Calculated properties

PBEsol, with HSE06's band energies run on rhombohedral SrSn3S4 (R3m, rhombohedral), carriers: holes finished: acoustic-phonon contribution to the hole resistivity, to the nearest 5% = 5 %, hole density-of-states effective mass (HSE06 bands) = 0.35 m_e
r2SCAN meta-GGA run on tetragonal YCu4Si2 (P4_2/mnm, tetragonal), spin-orbit: if heavy finished: electrical resistivity of a square nanowire 8 nm wide at room temperature (r2SCAN, with any SOC correction) = 22.0 μΩ-cm
r2SCAN meta-GGA run on monoclinic InV2O6 (C2/m, monoclinic) finished: formation enthalpy = -2.36 eV/atom
r2SCAN+rVV10 run on In3Se (R-3m) finished: mean interband contribution to Im ε between 800 and 2500 nm = 32.1, average 700–1350 nm optical absorption per particle volume for a small spherical nanoparticle in water = 4.2 μm² per μm³, average 400–700 nm optical absorption per particle volume for a small spherical nanoparticle in water = 12.2 μm² per μm³